DFT results

Task: estimate the hybrid DFT (HSE06) result for copper(I) vanadate (Cu$_{3}$VO$_{4}$) [C2/c].
Answer: magnetic moment 0.00 μ_B/atom

Q: What does DFT (r2SCAN) give for TaMo7Ge16 [I4/mmm]?
A: The magnetic moment is 0.00 μ_B/atom.

Task: estimate the HSEsol result for MgRu(SO$_{4}$)$_{2}$ [C2/m].
Answer: magnetic moment 0.00 μ_B/atom

Task: estimate the r2SCAN+rVV10 result for TlAlAs$_{2}$ [P-4m2].
Answer: magnetic moment 0.00 μ_B/atom

Task: estimate the r2SCAN+rVV10 result for Ta$_{13}$S$_{27}$ [R3] (remark: the magnetic order is undecided).
Answer: magnetic moment 0.00 μ_B/atom

Q: What does r2SCAN+rVV10 give for NaLaCO4 [Pnma]?
A: The magnetic moment is 0.00 μ_B/atom.

Q: What does DFT (r2SCAN) give for Al2Mo3O12 [Pbcn]?
A: The magnetic moment is 0.00 μ_B/atom.

Q: What does DFT (r2SCAN) give for Mn$_{7}$Al$_{6}$B$_{28}$ [P6/m]?
A: The magnetic moment is 0.00 μ_B/atom.

Q: What does DFT (r2SCAN) give for LiCa$_{2}$Ni$_{2}$ [R-3m] (remark: the magnetic order is undecided)?
A: The magnetic moment is 0.08 μ_B/atom.

Q: What does DFT (r2SCAN) give for NiIrO$_{4}$ [Cmmm]?
A: The magnetic moment is 0.00 μ_B/atom.

Q: What does DFT (r2SCAN) give for Ti$_{20}$Ga$_{7}$Sn$_{8}$ [C2/m] (remark: the magnetic order is undecided)?
A: The magnetic moment is 0.19 μ_B/atom.

Q: What does r2SCAN+rVV10 give for KSc$_{2}$B$_{2}$O$_{2}$ [R-3m]?
A: The magnetic moment is 0.00 μ_B/atom.

Q: What does r2SCAN+rVV10 give for silicon sesquioxide (Si$_{2}$O$_{3}$) [R-3]?
A: The magnetic moment is 0.00 μ_B/atom.

Task: estimate the DFT (r2SCAN) result for yttrium tungstate (Y$_{2}$W$_{3}$O$_{12}$) [P2$_{1}$3].
Answer: magnetic moment 0.00 μ_B/atom

Task: estimate the DFT (r2SCAN) result for Sr$_{2}$PbBi$_{2}$Si$_{3}$O$_{12}$ [P-1].
Answer: magnetic moment 0.00 μ_B/atom

Task: estimate the r2SCAN+rVV10 result for CsCuTiSeS$_{2}$ [Cmc2$_{1}$].
Answer: magnetic moment 0.00 μ_B/atom

Task: estimate the HSE06+D3 result for beta-tellurium dioxide.
Answer: magnetic moment 0.00 μ_B/atom

Task: estimate the r2SCAN+rVV10 result for PbZn31Te32 [P-4m2].
Answer: magnetic moment 0.00 μ_B/atom

Task: estimate the DFT (r2SCAN) result for osmium dioxide (OsO$_{2}$) [P4$_{2}$/mnm].
Answer: magnetic moment 0.00 μ_B/atom

Q: What does DFT (r2SCAN) give for MnBe$_{2}$P$_{2}$ [P-3m1]?
A: The magnetic moment is 0.00 μ_B/atom.

Q: What does r2SCAN+rVV10 give for ordered In$_{0.2}$Ga$_{0.7}$Al$_{0.1}$As [P1]?
A: The magnetic moment is 0.00 μ_B/atom.

Task: estimate the r2SCAN+rVV10 result for Ba$_{2}$AuBi [Fm-3m].
Answer: magnetic moment 0.00 μ_B/atom

Q: What does DFT (r2SCAN) give for HfReN$_{3}$ [Cmcm]?
A: The magnetic moment is 0.00 μ_B/atom.

Q: What does DFT (r2SCAN) give for Ni$_{3}$In$_{2}$Se [R-3m]?
A: The magnetic moment is 0.00 μ_B/atom.

Task: estimate the DFT (r2SCAN) result for NiPd$_{2}$Te$_{2}$ [P321].
Answer: magnetic moment 0.00 μ_B/atom

Q: What does DFT (r2SCAN) give for Zr$_{5}$TaC$_{6}$ [C2/m]?
A: The magnetic moment is 0.00 μ_B/atom.

Q: What does DFT (r2SCAN) give for ErPdSn [Pnma] (remark: 4f moments left out)?
A: The magnetic moment is 0.00 μ_B/atom.

Task: estimate the r2SCAN+rVV10 result for Cs2Na2Bi2TeS3 [Pc].
Answer: magnetic moment 0.00 μ_B/atom

Q: What does DFT (r2SCAN) give for Mn$_{4}$NiBi$_{3}$ [P2/m]?
A: The magnetic moment is 1.96 μ_B/atom.

Task: estimate the r2SCAN+rVV10 result for LiScHf3Te4Se4 [P3m1].
Answer: magnetic moment 0.00 μ_B/atom

Task: estimate the DFT (r2SCAN) result for ScMnSi [Pnma].
Answer: magnetic moment 0.00 μ_B/atom

Task: estimate the r2SCANh result for Mg7HgCd16Zn8O32 [C2/m].
Answer: magnetic moment 0.00 μ_B/atom